According to DFT-r2SCAN, YScHfO5 (I4/mmm) has a calculated band gap Eg of 3.6 eV.

At the DFT-HSE06 level, SbOBF4 (P21, no. 4) shows a calculated band gap Eg of 5.7 eV.